DFT results

Calculations on antiperovskite Ca3OSn [Pm-3m, #221] with PBEsol yield a reflectance at 589 nm of 41.22 %, a refractive index at 589 nm of 3.698, an extinction coefficient at 589 nm of 1.758, a refractive index at 193 nm of 1.348 and an extinction coefficient at 193 nm of 1.676.
Calculations on Ru3Cu2Al5 [P2/m] with r2SCAN+rVV10 (remark: doubtful: it includes the strain energy of another functional's geometry) yield an energy of formation of -0.62 eV/atom.
Calculations on Ba4ZnAg3Pb4 [Imm2] with PBEsol yield a density of 7.717 g/cm³, a mean distance to the nearest neighbour of 3.064 Å, a lattice constant a of 4.888 Å, a lattice constant b of 18.24 Å, a lattice constant c of 8.528 Å and a mean distance from Zn to its 3 nearest neighbours of 2.794 Å.
Calculations on a neutral magnesium vacancy in MgRh4Sc [F-43m, #216] (24-atom cell) with r²SCAN yield a density of states within about 0.4 eV of the Fermi level of 0.849 states/eV per atom.
Calculations on Zn substituting for In (next to 3 Cu, 6 In and 2 Ni) in NiCuIn3 [P3m1] (1 in 18) with HSE06 yield a substitution energy of -0.10 eV.
Calculations on Cs2O4Os [I-42m, #121] with HSE06 yield a shear modulus (Hill average) of 3.28 GPa, a Young's modulus (Hill average) of 9.14 GPa, an elastic constant C11 of 24.39 GPa, an elastic constant C12 of 11.74 GPa, an elastic constant C13 of 10.49 GPa and an elastic constant C33 of 17.55 GPa.
Calculations on Ge3Ti2Zn [Amm2, #38] with LDA yield a density of states within about 0.2 eV of the Fermi level of 0.518 states/eV per atom.
With HSE06, we obtain for GeO8TiZr2 [Imm2, #44] a calculated smallest direct gap of 3.814 eV.
With mBEEF, we obtain for the (10-10) facet of Al6IrSi2 [P-62m, #189] (5.8 Å film) a density of states within about 0.2 eV of the Fermi level of 0.289 states/eV per atom.
Calculations on the (0 0 1) facet of CsMoO3 [P21/m, #11] (14.2 Å film) with r²SCAN yield a surface energy of 0.10 J/m2.
When undoped S2W (2H, P63/mmc) is measured, the band gap is 1.3 eV (bulk). Calculations on substitutional zirconium on the tungsten site in 2H-S2W [P63/mmc, #194] (1 in 8) with LDA yield a calculated widest gap near the Fermi level of 0.401 eV and a calculated gap between filled and empty levels of 0.000 eV.
Calculations on the (100) surface of Ti4Nb2CN5 [C2/m] (9.1 Å film) with HSEsol yield a work function of 3.10 eV.